Calculated properties

β-Si3N4(0001) (6.0 NH2, 6.0 NH per nm²) after NH2 → F exchange at 4.0 per nm², one impact of a neutral 25 eV Ar atom, incident along the normal, on a line that passes 1.43 Å from F 0.2 Å below the top and 1.64 Å from H 0.8 Å below the top, slab at 0 K, depths below the host's highest atom, negative above it; r2SCAN molecular dynamics (remark: one trajectory, not a mean); distance of the incident particle from the nearest target atom 1.2 fs into the simulation: 3.22 Å; distance of the incident particle from the nearest target atom 7.1 fs into the simulation: 2.65 Å; distance of the incident particle from the nearest target atom 13 fs into the simulation: 2.16 Å; distance of the incident particle from the nearest target atom 19 fs into the simulation: 1.86 Å; distance of the incident particle from the nearest target atom 26.9 fs into the simulation: 1.89 Å; distance of the incident particle from the nearest target atom 31.4 fs into the simulation: 1.80 Å
p(2×2)-reconstructed clean Si(100) with buckled dimers, one impact of a neutral 50 eV Kr atom, incident along the normal, aimed at a point 0.1 Å from the highest Si atom, on a line that passes 0.10 Å from Si at the top and 1.82 Å from Si 1.4 Å below the top, slab at 0 K, depths below the host's highest atom, negative above it; r2SCAN molecular dynamics (remark: one trajectory, not a mean); distance of the incident particle from the nearest target atom 1.2 fs into the simulation: 3.88 Å; distance of the incident particle from the nearest target atom 7.3 fs into the simulation: 3.23 Å; distance of the incident particle from the nearest target atom 13.4 fs into the simulation: 2.59 Å; distance of the incident particle from the nearest target atom 19.5 fs into the simulation: 1.99 Å; distance of the incident particle from the nearest target atom 26.2 fs into the simulation: 1.59 Å; distance of the incident particle from the nearest target atom 27.6 fs into the simulation: 1.59 Å